compound & space group & system & functional & frequency below which phonons contribute 50% of κ_L [1/cm] & frequency below which phonons contribute 90% of κ_L [1/cm] \\
\hline
Zr3Ni4Bi2Sb2 & I-42m & at 300 K & r2SCAN & 44 & 122 \\